DFT results

Formula	Space group	Case	Theory	Surface energy [J m-2]
Ba3SiO4	I4/mcm	(301) surface	r2SCAN	0.38
(001)-oriented Mn2Bi3SbSeS7 surface	P21/m, #11	-	r2SCAN+rVV10	0.47
half-Heusler ZrIrAs	F-43m	(110) surface	r2SCAN	1.81
Mg3Cu2	P4132	(100) surface	LDA	1.16